{"compound": "free-standing (112) slab of tetragonal (P42/nmc) Hf0.5Zr0.5O2 with 8 cation layers", "system": "Miller indices referred to a 3.6 × 3.6 × 5.2 Å cell, alternating Hf and Zr planes, 5 H2O adsorbed per 37 Å² cell on each surface", "method": "r2SCAN+rVV10", "remark": "not checked against measurements; it may have no barrier to the lower form; some molecules are loosely bound and turn easily; sensitive to the arrangement of H; only metastable; the k-mesh can miss a band edge", "ionization energy (IE) on the side with the higher vacuum energy [eV]": 6.42, "depth of the valence band maximum below the lower of the two surface vacuum levels [eV]": 5.97, "electron affinity of the surface with the higher vacuum level [eV]": 1.58, "E_EA on the low-vacuum-level side of the slab [eV]": 1.13}
{"compound": "free-standing rutile (P42/mnm) SnO2(110) slab with 4 cation layers", "system": "2 by 1 cell, each surface having taken up 2 HF for every 43 Å²", "method": "one-shot HSE06 on r2SCAN+rVV10 orbitals and geometries", "remark": "not checked against measurements; sensitive to the arrangement of H; the k-mesh can miss a band edge", "energy from the valence band maximum to the vacuum level (average of both surfaces) [eV]": 9.55, "electron affinity χ (two-surface average) [eV]": 6.21, "calculated electronic band gap (counting any surface states) [eV]": 3.35}